Calculated properties

* RbNaMoS$_4$ (space group P2$_1$/m): HSE06 calculated smallest valence-to-conduction band separation at the same k-point 2.22 eV, calculated energy gap including spin-orbit interaction 2.13 eV
* CdClF (space group R$\bar{3}$m): HSE06 calculated smallest valence-to-conduction band separation at the same k-point 4.59 eV, calculated energy gap including spin-orbit interaction 4.54 eV
* Ni$_2$MnRhO$_6$ (space group R3): HSE06 calculated smallest valence-to-conduction band separation at the same k-point 0.51 eV
* CsNaLiSb (space group P2$_1$/m): HSE06 calculated smallest valence-to-conduction band separation at the same k-point 1.22 eV, calculated energy gap including spin-orbit interaction 1.14 eV, calculated direct band gap with SOC 1.14 eV
* Cs2TcI5Cl (space group I4mm): HSE06 calculated smallest valence-to-conduction band separation at the same k-point 1.91 eV
* BaTaN$_2$ (space group Cmce): HSE06 calculated smallest valence-to-conduction band separation at the same k-point 0.56 eV, calculated energy gap including spin-orbit interaction 0.39 eV, calculated direct band gap with SOC 0.55 eV
* Na$_4$OsH$_6$ (space group R$\bar{3}$c): HSE06 calculated smallest valence-to-conduction band separation at the same k-point 3.36 eV, calculated energy gap including spin-orbit interaction 2.99 eV, calculated direct band gap with SOC 2.99 eV
* Tl2HgPuS4 (space group P2/m): r2SCAN+rVV10 calculated smallest valence-to-conduction band separation at the same k-point 0.35 eV, calculated energy gap including spin-orbit interaction 0.29 eV